Calculated properties

According to binary-encounter-Bethe (BEB) theory on Hartree-Fock orbitals with an ωB97M-V threshold, gaseous As(tBu)Cl2 (name: (tert-butyl)dichloroarsine) (remark: not checked against measurements) has a total cross section for ionization by electron impact at 70 eV of 19.8 Å², a total cross section for ionization by electron impact at 100 eV of 19.1 Å², a total cross section for ionization by electron impact at 200 eV of 14.9 Å², a total cross section for ionization by electron impact at 500 eV of 8.59 Å² and a total cross section for ionization by electron impact at 1000 eV of 5.17 Å².
At the binary-encounter-Bethe (BEB) theory on Hartree-Fock orbitals with an ωB97M-V threshold level, gaseous AuMe(PMe3) (name: methyl(trimethylphosphine)gold) (remark: not checked against measurements; Hartree-Fock's electronic state may differ from DFT's) shows a total cross section for ionization by electron impact at 70 eV of 21.2 Å², a total cross section for ionization by electron impact at 100 eV of 20.6 Å², a total cross section for ionization by electron impact at 200 eV of 16.4 Å², a total cross section for ionization by electron impact at 500 eV of 9.62 Å² and a total cross section for ionization by electron impact at 1000 eV of 5.84 Å².
At the binary-encounter-Bethe (BEB) theory on Hartree-Fock orbitals with an ωB97M-V threshold level, gaseous Te(OH) (name: hydroxotellurium) (remark: not checked against measurements) shows a total cross section for ionization by electron impact at 70 eV of 6.70 Å², a total cross section for ionization by electron impact at 100 eV of 6.31 Å², a total cross section for ionization by electron impact at 200 eV of 4.83 Å², a total cross section for ionization by electron impact at 500 eV of 2.77 Å² and a total cross section for ionization by electron impact at 1000 eV of 1.66 Å².
At the binary-encounter-Bethe (BEB) theory on Hartree-Fock orbitals with an ωB97M-V threshold level, gaseous CuI2 (name: copper diiodide) (remark: not checked against measurements; its ionization threshold is unsure; Hartree-Fock's electronic state may differ from DFT's) shows a total cross section for ionization by electron impact at 70 eV of 12.4 Å², a total cross section for ionization by electron impact at 100 eV of 11.8 Å², a total cross section for ionization by electron impact at 200 eV of 9.34 Å², a total cross section for ionization by electron impact at 500 eV of 5.69 Å² and a total cross section for ionization by electron impact at 1000 eV of 3.55 Å².
According to binary-encounter-Bethe (BEB) theory on Hartree-Fock orbitals with an ωB97M-V threshold, gaseous Ir(PF3)4 (name: tetrakis(trifluorophosphine)iridium) (remark: not checked against measurements; Hartree-Fock's electronic state may differ from DFT's) has a total cross section for ionization by electron impact at 70 eV of 22.1 Å², a total cross section for ionization by electron impact at 100 eV of 23.7 Å², a total cross section for ionization by electron impact at 200 eV of 21.7 Å², a total cross section for ionization by electron impact at 500 eV of 14.3 Å² and a total cross section for ionization by electron impact at 1000 eV of 9.08 Å².
According to binary-encounter-Bethe (BEB) theory on Hartree-Fock orbitals with an ωB97M-V threshold, gaseous IrOBr2 (name: dibromooxoiridium) (remark: not checked against measurements; its ionization threshold is unsure; Hartree-Fock's electronic state may differ from DFT's) has a total cross section for ionization by electron impact at 70 eV of 12.9 Å², a total cross section for ionization by electron impact at 100 eV of 12.6 Å², a total cross section for ionization by electron impact at 200 eV of 10.1 Å², a total cross section for ionization by electron impact at 500 eV of 5.96 Å² and a total cross section for ionization by electron impact at 1000 eV of 3.63 Å².
According to binary-encounter-Bethe (BEB) theory on Hartree-Fock orbitals with an ωB97M-V threshold, gaseous Ga(NHMe)3 (name: tris(methylamido)gallium) (remark: not checked against measurements) has a total cross section for ionization by electron impact at 70 eV of 18.5 Å², a total cross section for ionization by electron impact at 100 eV of 18.2 Å², a total cross section for ionization by electron impact at 200 eV of 14.8 Å², a total cross section for ionization by electron impact at 500 eV of 8.97 Å² and a total cross section for ionization by electron impact at 1000 eV of 5.55 Å².
According to binary-encounter-Bethe (BEB) theory on Hartree-Fock orbitals with an ωB97M-V threshold, gaseous CdMe2 (name: dimethylcadmium) (remark: not checked against measurements; its ionization threshold is unsure) has a total cross section for ionization by electron impact at 70 eV of 10.5 Å², a total cross section for ionization by electron impact at 100 eV of 10.3 Å², a total cross section for ionization by electron impact at 200 eV of 8.34 Å², a total cross section for ionization by electron impact at 500 eV of 5.04 Å² and a total cross section for ionization by electron impact at 1000 eV of 3.11 Å².
According to binary-encounter-Bethe (BEB) theory on Hartree-Fock orbitals with an ωB97M-V threshold, gaseous RuOI (name: iodooxoruthenium) (remark: not checked against measurements; its ionization threshold is unsure; Hartree-Fock's electronic state may differ from DFT's; a ground state's spin is unsure) has a total cross section for ionization by electron impact at 70 eV of 11.0 Å², a total cross section for ionization by electron impact at 100 eV of 10.5 Å², a total cross section for ionization by electron impact at 200 eV of 8.27 Å², a total cross section for ionization by electron impact at 500 eV of 4.88 Å² and a total cross section for ionization by electron impact at 1000 eV of 2.97 Å².
At the binary-encounter-Bethe (BEB) theory on Hartree-Fock orbitals with an ωB97M-V threshold level, gaseous RuH2 (name: ruthenium dihydride) (remark: not checked against measurements; Hartree-Fock's electronic state may differ from DFT's) shows a total cross section for ionization by electron impact at 70 eV of 7.13 Å², a total cross section for ionization by electron impact at 100 eV of 6.85 Å², a total cross section for ionization by electron impact at 200 eV of 5.44 Å², a total cross section for ionization by electron impact at 500 eV of 3.23 Å² and a total cross section for ionization by electron impact at 1000 eV of 1.97 Å².
At the binary-encounter-Bethe (BEB) theory on Hartree-Fock orbitals with an ωB97M-V threshold level, gaseous SiCl2(OtBu) (name: (tert-butoxo)dichlorosilicon) (remark: not checked against measurements) shows a total cross section for ionization by electron impact at 70 eV of 19.9 Å², a total cross section for ionization by electron impact at 100 eV of 19.5 Å², a total cross section for ionization by electron impact at 200 eV of 15.5 Å², a total cross section for ionization by electron impact at 500 eV of 9.08 Å² and a total cross section for ionization by electron impact at 1000 eV of 5.49 Å².
At the binary-encounter-Bethe (BEB) theory on Hartree-Fock orbitals with an ωB97M-V threshold level, gaseous ZnEt2(SMe2) (name: (dimethyl sulfide)diethylzinc) (remark: not checked against measurements) shows a total cross section for ionization by electron impact at 70 eV of 23.8 Å², a total cross section for ionization by electron impact at 100 eV of 23.1 Å², a total cross section for ionization by electron impact at 200 eV of 18.4 Å², a total cross section for ionization by electron impact at 500 eV of 11.0 Å² and a total cross section for ionization by electron impact at 1000 eV of 6.75 Å².
According to binary-encounter-Bethe (BEB) theory on Hartree-Fock orbitals with an ωB97M-V threshold, gaseous IrBr(CO)2 (name: bromodicarbonyliridium) (remark: not checked against measurements; Hartree-Fock's electronic state may differ from DFT's) has a total cross section for ionization by electron impact at 70 eV of 13.7 Å², a total cross section for ionization by electron impact at 100 eV of 13.6 Å², a total cross section for ionization by electron impact at 200 eV of 11.2 Å², a total cross section for ionization by electron impact at 500 eV of 6.76 Å² and a total cross section for ionization by electron impact at 1000 eV of 4.15 Å².
According to binary-encounter-Bethe (BEB) theory on Hartree-Fock orbitals with an ωB97M-V threshold, gaseous MnI(CO)4 (name: tetracarbonyliodomanganese) (remark: not checked against measurements; its ionization threshold is unsure; Hartree-Fock's electronic state may differ from DFT's) has a total cross section for ionization by electron impact at 70 eV of 17.2 Å², a total cross section for ionization by electron impact at 100 eV of 17.3 Å², a total cross section for ionization by electron impact at 200 eV of 14.6 Å², a total cross section for ionization by electron impact at 500 eV of 9.07 Å² and a total cross section for ionization by electron impact at 1000 eV of 5.65 Å².
According to binary-encounter-Bethe (BEB) theory on Hartree-Fock orbitals with an ωB97M-V threshold, gaseous CHClI2 (name: chlorodiiodomethane) (remark: not checked against measurements) has a total cross section for ionization by electron impact at 70 eV of 15.2 Å², a total cross section for ionization by electron impact at 100 eV of 14.1 Å², a total cross section for ionization by electron impact at 200 eV of 10.5 Å², a total cross section for ionization by electron impact at 500 eV of 5.84 Å² and a total cross section for ionization by electron impact at 1000 eV of 3.46 Å².
According to binary-encounter-Bethe (BEB) theory on Hartree-Fock orbitals with an ωB97M-V threshold, gaseous GeMe3(OMe) (name: methoxytrimethylgermane) (remark: not checked against measurements) has a total cross section for ionization by electron impact at 70 eV of 16.2 Å², a total cross section for ionization by electron impact at 100 eV of 15.8 Å², a total cross section for ionization by electron impact at 200 eV of 12.6 Å², a total cross section for ionization by electron impact at 500 eV of 7.36 Å² and a total cross section for ionization by electron impact at 1000 eV of 4.46 Å².
According to binary-encounter-Bethe (BEB) theory on Hartree-Fock orbitals with an ωB97M-V threshold, gaseous Zr(NHMe)(OMe)3 (name: trimethoxo(methylamido)zirconium) (remark: not checked against measurements; Hartree-Fock's electronic state may differ from DFT's) has a total cross section for ionization by electron impact at 70 eV of 21.9 Å², a total cross section for ionization by electron impact at 100 eV of 21.8 Å², a total cross section for ionization by electron impact at 200 eV of 18.0 Å², a total cross section for ionization by electron impact at 500 eV of 10.8 Å² and a total cross section for ionization by electron impact at 1000 eV of 6.65 Å².
At the binary-encounter-Bethe (BEB) theory on Hartree-Fock orbitals with an ωB97M-V threshold level, gaseous Ga(O2CH)2 (name: bis(formato)gallium) (remark: not checked against measurements) shows a total cross section for ionization by electron impact at 70 eV of 10.7 Å², a total cross section for ionization by electron impact at 100 eV of 11.1 Å², a total cross section for ionization by electron impact at 200 eV of 9.73 Å², a total cross section for ionization by electron impact at 500 eV of 6.29 Å² and a total cross section for ionization by electron impact at 1000 eV of 4.00 Å².
According to binary-encounter-Bethe (BEB) theory on Hartree-Fock orbitals with an ωB97M-V threshold, gaseous ZnMePh (name: methyl(phenyl)zinc) (remark: not checked against measurements) has a total cross section for ionization by electron impact at 70 eV of 18.4 Å², a total cross section for ionization by electron impact at 100 eV of 18.0 Å², a total cross section for ionization by electron impact at 200 eV of 14.5 Å², a total cross section for ionization by electron impact at 500 eV of 8.78 Å² and a total cross section for ionization by electron impact at 1000 eV of 5.44 Å².
At the binary-encounter-Bethe (BEB) theory on Hartree-Fock orbitals with an ωB97M-V threshold level, gaseous ZnEt2(NH3) (name: amminediethylzinc) (remark: not checked against measurements) shows a total cross section for ionization by electron impact at 70 eV of 17.7 Å², a total cross section for ionization by electron impact at 100 eV of 17.3 Å², a total cross section for ionization by electron impact at 200 eV of 14.0 Å², a total cross section for ionization by electron impact at 500 eV of 8.51 Å² and a total cross section for ionization by electron impact at 1000 eV of 5.27 Å².
At the binary-encounter-Bethe (BEB) theory on Hartree-Fock orbitals with an ωB97M-V threshold level, gaseous LaO(OH) (name: hydroxooxolanthanum) (remark: not checked against measurements; Hartree-Fock's electronic state may differ from DFT's) shows a total cross section for ionization by electron impact at 70 eV of 9.42 Å², a total cross section for ionization by electron impact at 100 eV of 9.34 Å², a total cross section for ionization by electron impact at 200 eV of 7.64 Å², a total cross section for ionization by electron impact at 500 eV of 4.60 Å² and a total cross section for ionization by electron impact at 1000 eV of 2.81 Å².
According to binary-encounter-Bethe (BEB) theory on Hartree-Fock orbitals with an ωB97M-V threshold, gaseous RuCpEt(CO)2 (name: dicarbonyl(cyclopentadienyl)(ethyl)ruthenium) (remark: not checked against measurements; Hartree-Fock's electronic state may differ from DFT's) has a total cross section for ionization by electron impact at 70 eV of 25.6 Å², a total cross section for ionization by electron impact at 100 eV of 25.4 Å², a total cross section for ionization by electron impact at 200 eV of 20.8 Å², a total cross section for ionization by electron impact at 500 eV of 12.5 Å² and a total cross section for ionization by electron impact at 1000 eV of 7.66 Å².
According to binary-encounter-Bethe (BEB) theory on Hartree-Fock orbitals with an ωB97M-V threshold, gaseous PdOBr (name: bromooxopalladium) (remark: not checked against measurements; its ionization threshold is unsure; Hartree-Fock's electronic state may differ from DFT's) has a total cross section for ionization by electron impact at 70 eV of 10.1 Å², a total cross section for ionization by electron impact at 100 eV of 9.86 Å², a total cross section for ionization by electron impact at 200 eV of 7.99 Å², a total cross section for ionization by electron impact at 500 eV of 4.83 Å² and a total cross section for ionization by electron impact at 1000 eV of 2.97 Å².
At the binary-encounter-Bethe (BEB) theory on Hartree-Fock orbitals with an ωB97M-V threshold level, gaseous SiH2(OSiH3) (name: dihydrido(siloxo)silicon) (remark: not checked against measurements) shows a total cross section for ionization by electron impact at 70 eV of 9.11 Å², a total cross section for ionization by electron impact at 100 eV of 8.71 Å², a total cross section for ionization by electron impact at 200 eV of 6.73 Å², a total cross section for ionization by electron impact at 500 eV of 3.87 Å² and a total cross section for ionization by electron impact at 1000 eV of 2.32 Å².
According to binary-encounter-Bethe (BEB) theory on Hartree-Fock orbitals with an ωB97M-V threshold, gaseous triaz (name: the neutral radical of the 1,3-diisopropyltriazenido ligand) (remark: not checked against measurements) has a total cross section for ionization by electron impact at 70 eV of 20.3 Å², a total cross section for ionization by electron impact at 100 eV of 20.1 Å², a total cross section for ionization by electron impact at 200 eV of 16.3 Å², a total cross section for ionization by electron impact at 500 eV of 9.66 Å² and a total cross section for ionization by electron impact at 1000 eV of 5.88 Å².
According to binary-encounter-Bethe (BEB) theory on Hartree-Fock orbitals with an ωB97M-V threshold, gaseous RhOI2 (name: diiodooxorhodium) (remark: not checked against measurements; Hartree-Fock's electronic state may differ from DFT's) has a total cross section for ionization by electron impact at 70 eV of 15.1 Å², a total cross section for ionization by electron impact at 100 eV of 14.3 Å², a total cross section for ionization by electron impact at 200 eV of 11.1 Å², a total cross section for ionization by electron impact at 500 eV of 6.50 Å² and a total cross section for ionization by electron impact at 1000 eV of 3.93 Å².
According to binary-encounter-Bethe (BEB) theory on Hartree-Fock orbitals with an ωB97M-V threshold, gaseous AsCl2(NHMe) (name: dichloro(methylamino)arsine) (remark: not checked against measurements) has a total cross section for ionization by electron impact at 70 eV of 14.6 Å², a total cross section for ionization by electron impact at 100 eV of 14.0 Å², a total cross section for ionization by electron impact at 200 eV of 10.9 Å², a total cross section for ionization by electron impact at 500 eV of 6.30 Å² and a total cross section for ionization by electron impact at 1000 eV of 3.78 Å².
At the binary-encounter-Bethe (BEB) theory on Hartree-Fock orbitals with an ωB97M-V threshold level, gaseous CHClBrI (name: bromochloroiodomethane) (remark: not checked against measurements) shows a total cross section for ionization by electron impact at 70 eV of 14.0 Å², a total cross section for ionization by electron impact at 100 eV of 13.1 Å², a total cross section for ionization by electron impact at 200 eV of 9.87 Å², a total cross section for ionization by electron impact at 500 eV of 5.55 Å² and a total cross section for ionization by electron impact at 1000 eV of 3.31 Å².
At the binary-encounter-Bethe (BEB) theory on Hartree-Fock orbitals with an ωB97M-V threshold level, gaseous GaI (name: gallium monoiodide) (remark: not checked against measurements) shows a total cross section for ionization by electron impact at 70 eV of 8.84 Å², a total cross section for ionization by electron impact at 100 eV of 8.08 Å², a total cross section for ionization by electron impact at 200 eV of 5.99 Å², a total cross section for ionization by electron impact at 500 eV of 3.48 Å² and a total cross section for ionization by electron impact at 1000 eV of 2.14 Å².
At the binary-encounter-Bethe (BEB) theory on Hartree-Fock orbitals with an ωB97M-V threshold level, gaseous HCO (name: formyl radical) (remark: not checked against measurements) shows a total cross section for ionization by electron impact at 70 eV of 3.26 Å², a total cross section for ionization by electron impact at 100 eV of 3.33 Å², a total cross section for ionization by electron impact at 200 eV of 2.83 Å², a total cross section for ionization by electron impact at 500 eV of 1.75 Å² and a total cross section for ionization by electron impact at 1000 eV of 1.09 Å².
According to binary-encounter-Bethe (BEB) theory on Hartree-Fock orbitals with an ωB97M-V threshold, gaseous YMeCl2 (name: dichloro(methyl)yttrium) (remark: not checked against measurements; Hartree-Fock's electronic state may differ from DFT's) has a total cross section for ionization by electron impact at 70 eV of 13.6 Å², a total cross section for ionization by electron impact at 100 eV of 13.0 Å², a total cross section for ionization by electron impact at 200 eV of 10.1 Å², a total cross section for ionization by electron impact at 500 eV of 5.80 Å² and a total cross section for ionization by electron impact at 1000 eV of 3.49 Å².
According to binary-encounter-Bethe (BEB) theory on Hartree-Fock orbitals with an ωB97M-V threshold, gaseous InH2(NHtBu) (name: (tert-butylamido)dihydridoindium) (remark: not checked against measurements) has a total cross section for ionization by electron impact at 70 eV of 17.8 Å², a total cross section for ionization by electron impact at 100 eV of 17.4 Å², a total cross section for ionization by electron impact at 200 eV of 14.0 Å², a total cross section for ionization by electron impact at 500 eV of 8.34 Å² and a total cross section for ionization by electron impact at 1000 eV of 5.11 Å².